First-principles data

InMg$_2$PSe$_2$ (P3m1, no. 156) was studied in r2SCAN+rVV10, where its bulk elastic modulus equals 57 GPa.

Ba$_3$RbO$_2$ (Cmcm, no. 63) was studied in r²SCAN, where its bulk elastic modulus equals 6 GPa.